Q: What does AM05 give for Ag1 Au1 La2 Mg4 (Amm2)?
A: The electronic density of states near the Fermi level (within about 0.4 eV) is 0.644 states/eV per atom.

Q: What does r2SCAN+SOC give for Ga replacing Pd in delafossite PdCoO$_2$ (1 in 7)?
A: The electronic density of states near the Fermi level (within about 0.4 eV) is 0.178 states/eV per atom.

Q: What does DFT (PBEsol) give for As1 Ga4 N3 (Pm)?
A: The electronic density of states near the Fermi level (within about 0.4 eV) is 0.060 states/eV per atom.

Task: estimate the DFT (PBEsol) result for Al4 La1 Sc1 (F-43m).
Answer: electronic density of states near the Fermi level (within about 0.4 eV) 0.616 states/eV per atom